| Crystal | Space group | System | Method | Remark | Result |
|---|---|---|---|---|---|
| ordered Hf0.5Zr0.5GeO4 | No. 3 | on the lattice of HfZrTi2O8 | PBEsol+U | doubtful | harmonic mean of the directional hole effective masses 2.977 m₀ |
| ordered Mo0.75W0.25S2 | No. 44 | - | GFN1-xTB (tight binding) | doubtful: it relaxed to a cell whose proportions differ from the given one's by over 8% | harmonic mean of the directional hole effective masses 0.942 m₀; modulus of rigidity (Hill average) 27.92 GPa; Hill-averaged Young's modulus 71.80 GPa; Poisson's ratio νH in the Hill approximation 0.286 |